Simulation summary

(111) surface of silicon with one H atop every top-layer Si atom, etch step (*Si)3SiH + HF(g) → (*Si)3SiF + H2(g) (HF replacing H), 1.15 nm² cell
functional: HSE06-D3(BJ)//r2SCAN+rVV10
remark: r2SCAN+rVV10 missed its lab check on barriers
E(TS) − E(adsorbed state): 1.49 eV
transition-state energy vs. reactants at infinite separation: 1.36 eV
barrier for the reverse step, starting from the adsorbed products: 2.26 eV

OH-covered SiO₂ (101) surface (α-cristobalite model) with 4.9 (Si-O)3Si-OH groups per nm², etch step (*O)2SiF2 + HF(g) + HF(g) → (*O)SiF3 + *OH + HF(g) (HF breaking the Si-O back bond, with a second HF as the proton's relay; once the site has reacted with 1 HF), 1.63 nm² cell
functional: rev-vdW-DF2//r2SCAN+rVV10
remark: r2SCAN+rVV10 missed its lab check on barriers; a higher saddle may lie on the way
E(TS) − E(adsorbed state): 1.49 eV
transition-state energy vs. reactants at infinite separation: 0.19 eV
barrier for the reverse step, starting from the adsorbed products: 0.96 eV